According to PW6B95-D3(BJ)//ωB97X-D3(BJ), the homogeneous gas reaction in which CrO2Cl2 and Al(CH3)3 swap ligands to yield CrO2(CH3)Cl and Al(CH3)2Cl (remark: not checked against measurements) has an enthalpy of activation at 298 K (singlet pathway, from separated reactants) of -6.7 kJ/mol.

According to PBE0-D3(BJ)//ωB97X-D3(BJ), the gas-phase ligand exchange WCl5 + SiH3N(CH3)2 → W(N(CH3)2)Cl4 + SiH3Cl (remark: not checked against measurements; strong spin-orbit coupling is left out) has a Δ‡H at 298 K (doublet PES, referenced to separated reactants) of -5.4 kJ/mol.

At the ωB97M-V//ωB97X-D3(BJ) level, the gas-phase oxidative addition Rh(acac) + N2H4 → Rh(acac)(NH2)2 (acac: acetylacetonate) (remark: this method missed its lab check on activation energies; a ground state's spin is unsure) shows an enthalpy of activation at 298 K (triplet pathway, from separated reactants) of 20.1 kJ/mol.

According to PW6B95-D3(BJ)//ωB97X-D3(BJ), the gas-phase reaction Al(CH3CH(CH3)O)(CH3)2 + Si(OH)(OSiH3)3 → Al(OSi(OSiH3)3)(CH3CH(CH3)O)(CH3) + CH4 (second reactant: a molecular model of a lone silanol; surface modeled: silica) (remark: not checked against measurements) has an enthalpy of activation at 298 K (singlet pathway, from separated reactants) of -47.9 kJ/mol.

At the ωB97M(2)//PBE0-D3(BJ) level, the gas-phase reaction Al(iPr)3 + NH3 → Al(iPr)2(NH2) + C3H8 (remark: not checked against measurements; the barrier from the reactants' complex may be much higher) shows a Δ‡H (one step, 298 K, from separated reactants) of 5.0 kJ/mol.

At the ωB97M(2)//PBE0-D3(BJ) level, the gas-phase reaction AlH2(dmap) → AlH(CH3N(CH3)CH2CH(CH2)O) + H2 (dmap: 1-dimethylamino-2-propoxide) (remark: the same calculation in ωB97M-V missed its lab check on main-group barriers) shows an enthalpy of activation at 298 K for a single step of 261.7 kJ/mol.

At the ωB97M-V//ωB97X-D3(BJ) level, the reaction of TiBr4 with Si2Cl6 to form Ti(SiCl3)Br3 and SiBrCl3 in the gas phase (remark: not checked against measurements) shows an enthalpy of activation at 298 K (singlet pathway, from separated reactants) of 220.9 kJ/mol.

At the optB88-vdW//PBE0-D3(BJ) level, the gas-phase reaction SiH3OCH(CH2N(CH3)2)(CH3) → CH3N(CH3)CH2C(CH3)O + SiH4 (remark: the same calculation in ωB97M-V missed its lab check on main-group barriers) shows an enthalpy of activation at 298 K for a single step of 229.5 kJ/mol.

At the r2SCAN-D4//ωB97X-D3(BJ) level, the abstraction reaction AlCl3 + SiCl3 → AlCl2 + SiCl4 in the gas phase (remark: the same calculation in ωB97M-V missed its lab check on activation energies) shows a Δ‡H at 298 K (doublet PES, referenced to separated reactants) of 31.0 kJ/mol.

According to PBE0-D3(BJ)//ωB97M-V, the gas-phase reaction GaBr3 + NH3 → GaBr2(NH2) + HBr (remark: not checked against measurements; the saddle lies below the separated products; the barrier from the reactants' complex may be much higher) has a Δ‡H (one step, 298 K, from separated reactants) of 46.7 kJ/mol.

At the PBE0-D3(BJ)//ωB97M-V level, the gas-phase reaction TaH5 + NH3 → TaH4(NH2) + H2 (remark: not checked against measurements; the reactants first form a complex; the barrier from the reactants' complex may be much higher) shows a Δ‡H (one step, 298 K, from separated reactants) of -48.9 kJ/mol.

At the PBE0-D3(BJ) level, the gas-phase reaction V(NMe2)4 + HF → VF(NMe2)3 + HNMe2 (remark: not checked against measurements; the reactants first form a complex; the barrier from the reactants' complex may be much higher) shows a Δ‡H (one step, 298 K, from separated reactants) of -38.3 kJ/mol and an entropy of the transition state relative to the separated reactants at 298 K and 1 bar, single step of -150 J/(mol K).

At the PBE0-D3(BJ) level, the gas-phase reaction Si(NHtBu)4 → Si(NH2)(NHtBu)3 + Me2C=CH2 (remark: not checked against measurements) shows a ΔH‡ (298 K), one step of 270.6 kJ/mol and a ΔS‡ (298 K, 1 bar), one step of -3 J/(mol K).

At the optB88-vdW//PBE0-D3(BJ) level, the gas-phase reaction Al(dmap)Cl2 → Al(CH3N(CH2)CH3)Cl2 + CH3CHO (dmap: 1-dimethylamino-2-propoxide) (remark: the same calculation in ωB97M-V missed its lab check on main-group barriers; the saddle lies below the separated products) shows an enthalpy of activation at 298 K for a single step of 237.7 kJ/mol.

According to r2SCAN-D4//PBE0-D3(BJ), the gas-phase reaction SiH3Cl + H2O → SiH3(OH) + HCl (remark: not checked against measurements; the barrier from the reactants' complex may be much higher) has a Δ‡H (one step, 298 K, from separated reactants) of 74.3 kJ/mol.

According to r2SCAN-D4//PBE0-D3(BJ), the gas-phase reaction Ru(acac)3 + H2O → Ru(OH)(acac)2 + Hacac (acac: acetylacetonato) (remark: not checked against measurements; the saddle lies below the separated products; the barrier from the reactants' complex may be much higher) has a Δ‡H (one step, 298 K, from separated reactants) of 88.3 kJ/mol.

According to PBE0-D3(BJ), the gas-phase reaction Pd(iPr-amd)2 + H2O → Pd(OH)(iPr-amd) + HiPr-amd (iPr-amd: N,N'-diisopropylacetamidinato) (remark: not checked against measurements; the saddle lies below the separated products; the barrier from the reactants' complex may be much higher) has a Δ‡H (one step, 298 K, from separated reactants) of 29.4 kJ/mol and an entropy of the transition state relative to the separated reactants at 298 K and 1 bar, single step of -155 J/(mol K).

At the PBE0-D3(BJ)//ωB97X-D3(BJ) level, the gas-phase reaction WCl5 + SiF(OH)(OSiH3)2 → W(OSiF(OSiH3)2)Cl4 + HCl (second reactant: a molecular model of a silanol beside a fluoride; surface modeled: silica) (remark: not checked against measurements; strong spin-orbit coupling is left out) shows a Δ‡H at 298 K (doublet PES, referenced to separated reactants) of -14.5 kJ/mol.

At the ωB97M(2)//ωB97M-V level, the gas-phase reaction Sr(OiPr)2 → SrH(OiPr) + Me2CO (remark: not checked against measurements; the saddle lies below the separated products) shows a ΔH‡ (298 K), one step of 125.8 kJ/mol.

At the PW6B95-D3(BJ)//ωB97X-D3(BJ) level, the reaction of SiH2Cl2 with SiH4 to form SiH3SiH2Cl and HCl in the gas phase (remark: not checked against measurements) shows an enthalpy of activation at 298 K (singlet pathway, from separated reactants) of 220.4 kJ/mol.

According to CCSD(T)//PBE0-D3(BJ), the gas-phase reaction IrCl(PF3)2 + NH3 → Ir(NH2)(PF3)2 + HCl (remark: not checked against measurements; the saddle lies below the separated products; the barrier from the reactants' complex may be much higher) has a Δ‡H (one step, 298 K, from separated reactants) of 52.1 kJ/mol.

At the r2SCAN-D4//ωB97X-D3(BJ) level, the reaction of IrH(CO)4 with Si2H6 to form Ir(SiH3)(CO)4 and SiH4 in the gas phase (remark: not checked against measurements) shows an enthalpy of activation at 298 K (singlet pathway, from separated reactants) of 215.3 kJ/mol.

According to PBE0-D3(BJ), the gas-phase reaction Ir(MeCp)(chd) + H2O → Ir(OH)(chd) + MeCpH (chd: 1,3-cyclohexadiene) (remark: not checked against measurements; the saddle lies below the separated products; the barrier from the reactants' complex may be much higher) has a Δ‡H (one step, 298 K, from separated reactants) of 149.5 kJ/mol and an entropy of the transition state relative to the separated reactants at 298 K and 1 bar, single step of -151 J/(mol K).

According to CCSD(T)//PBE0-D3(BJ), the gas-phase reaction Mg(NEt2)2 + NH3 → Mg(NH2)(NEt2) + HNEt2 (remark: not checked against measurements; the saddle lies below the separated products; the reactants first form a complex; the barrier from the reactants' complex may be much higher) has a Δ‡H (one step, 298 K, from separated reactants) of -47.6 kJ/mol.

According to ωB97M-V//PBE0-D3(BJ), the gas-phase reaction Rh(iPr-amd)(C2H4)2 + H2 → RhH(C2H4)2 + HiPr-amd (iPr-amd: N,N'-diisopropylacetamidinato) (remark: not checked against measurements; the saddle lies below the separated products; oxidative addition wasn't searched) has a Δ‡H (one step, 298 K, from separated reactants) of 74.0 kJ/mol, a one-step Gibbs free energy barrier at 298 K and 1 bar relative to the separated reactants of 111 kJ/mol, a one-step Gibbs free energy barrier at 500 K and 1 bar relative to the separated reactants of 137 kJ/mol and a one-step Gibbs free energy barrier at 700 K and 1 bar relative to the separated reactants of 164 kJ/mol.

According to r2SCAN-D4//PBE0-D3(BJ), the gas-phase reaction Ta(NtBu)H(NEtMe)2 → Ta(NtBu)(NEtMe) + HNEtMe (remark: not checked against measurements; the saddle lies below the separated products) has a ΔH‡ (298 K), one step of 237.2 kJ/mol.

At the ωB97M-V//PBE0-D3(BJ) level, the gas-phase reaction Si(CH3)3(N(C(CH3)(NCH3))(CH3)) → HMe-amd + Si(CH2)(CH3)2 (HMe-amd: N,N'-dimethylacetamidine) (remark: this method missed its lab check on main-group barriers) shows an enthalpy of activation at 298 K for a single step of 267.4 kJ/mol.

According to ωB97M-V//ωB97X-D3(BJ), W(CO)5 + CH3CH2I → W(C2H5)I(CO)5 (gas phase, oxidative addition) (remark: this method missed its lab check on activation energies; backside and radical paths weren't searched) has an enthalpy of activation at 298 K (singlet pathway, from separated reactants) of 49.4 kJ/mol.

According to PBE0-D3(BJ), the gas-phase reaction Ta(NtBu)(NEtMe)3 + H2O → Ta(NtBu)(NEtMe)2(OH) + HNEtMe (remark: not checked against measurements; the reactants first form a complex; the barrier from the reactants' complex may be much higher) has a Δ‡H (one step, 298 K, from separated reactants) of -11.3 kJ/mol and an entropy of the transition state relative to the separated reactants at 298 K and 1 bar, single step of -167 J/(mol K).

At the CCSD(T)//PBE0-D3(BJ) level, the gas-phase reaction Cu(NEtMe) → CuH + MeN=CHMe (remark: not checked against measurements) shows a ΔH‡ (298 K), one step of 126.8 kJ/mol.

At the r2SCAN-D4//ωB97X-D3(BJ) level, the gas-phase reaction RuO4 + B(OH)(OSiH3)2 → RuO3(OB(OSiH3)2)(OH) (second reactant: a molecular model of boron's hydroxyl; surface modeled: silica) (remark: not checked against measurements) shows an enthalpy of activation at 298 K (singlet pathway, from separated reactants) of 102.8 kJ/mol.

At the CCSD(T)//PBE0-D3(BJ) level, the gas-phase reaction Te(OEt)2 → Te(OH)(OEt) + C2H4 (remark: not checked against measurements) shows a ΔH‡ (298 K), one step of 246.7 kJ/mol.